DFT results

Q: What does DFT (PBE) give for Y₂ScInN₄ in I4̄m2 (under biaxial strain of +4.5% in the (001) plane) (remark: without LO-TO splitting)?
A: The maximum zone-center phonon frequency (no LO-TO splitting) is 521 cm^-1.

Q: What does DFT (PBEsol) give for ScZnAlC₂ in P4̄m2 (external pressure of 4 GPa) (remark: without LO-TO splitting)?
A: The maximum zone-center phonon frequency (no LO-TO splitting) is 583 cm^-1.